Calculated properties

r2SCAN+rVV10 predicts that monoclinic (P21/c) HfO2 with La on 6.25% and Si on 3.12% of cation sites and compensating vacancies on 1.56% of O sites (0 GPa, Hf29La2SiO63 quasirandom supercell, single configuration) (remark: not checked against measurements) has a mean optical permittivity of 4.48.
PBEsol gives a Pd-on-Si substitution (Pd_Si) in cobalt disilicide in Fm-3m (remark: not checked against measurements) a formation energy relative to that of Pd's most stable site (extreme Co-rich limit, where a native defect costs no energy) of 1.26 eV, a formation energy relative to that of Pd's most stable site (extreme Si-rich limit, where a native defect costs no energy) of 2.54 eV and a formation energy relative to that of Pd's most stable site (chemical potentials midway between their two extremes) of 1.90 eV.
r²SCAN gives interstitial H in zinc-blende GeSi in F-43m (ordered model, charge +1) (remark: rough, as an atom is too loosely held to be harmonic) a stretching force constant between H and Si (the nearest Si) of 7.6 eV/Å², a stretching force constant between H and Ge (the nearest Ge) of 4.2 eV/Å², a stretching force constant between H and Ge (the 2nd to 4th nearest Ge) of 0.5 eV/Å² and a stretching force constant between H and Si (the 2nd to 4th nearest Si) of 0.5 eV/Å².
HSE06 gives O interstitial in amorphous In-Zn-O (In:Zn = 2:1) (at a site where it rests at charge 0 as a peroxide ion, with O bonded to In at 2.20 Å, In at 2.26 Å, and O bonded to In at 2.18 Å, In at 2.26 Å, In at 2.31 Å, Fermi level at the conduction band minimum, against ½O2) (remark: a learned potential made the glass; not checked against measurements, and a related check on crystals missed; one site in one model) a formation energy (charge 0) of 0.75 eV and a formation energy (charge -2) of 0.12 eV.
PBEsol ΔSCF on r2SCAN+rVV10 geometries gives a Cl atom (in Cl4H2NSi2; bonded to Si; Cl-Si 2.05 Å; one of 3 alike) of the adsorbed product of the step N-Si(SiCl3)Cl2* + NH3 → N-Si(SiCl3)Cl(NH2)* + HCl (earlier: Si2Cl6 binds at N-H and loses Cl as HCl; SiCl3 = trichlorosilyl) on β-Si3N4(0001) surface with 6.0 NH2 and 6.0 NH groups per nm² (θ = 0.67 nm⁻²) (remark: its lab check passed, but had no case like this; the product may have lower forms) a core-level Cl 2p3/2 binding energy (from the vacuum level of the adsorbate-free surface, calibrated to one measured line) of 204.25 eV.
B2GP-PLYP-D3(BJ)//ωB97X-D3(BJ) predicts that dissociative electron attachment to gas-phase Si3Cl8 yielding SiCl3SiCl2SiCl2⁻ + Cl (parent molecule: octachlorotrisilane) (remark: not checked against measurements) has a thermochemical threshold energy at 0 K of 1.31 eV.
HSE06 on r2SCAN geometries gives an O atom (bonded to 3 Ga at 1.87 to 2.06 Å) in Ga2O3 with an amorphous structure (defect-free, melt-quenched sample 1) (remark: such values missed their lab check; a learned potential made the glass) a quadrupole coupling C_Q of ¹⁷O of -4.29 MHz.
r2SCAN with HSE06 band edges predicts that interstitial As in alpha-Al2O3 in R-3c (remark: a lower state may be missing; the guest may have taken a host atom's site; such peaks were too low in GaN) has an emission peak if radiative (hole capture at charge -3) of 4.62 eV.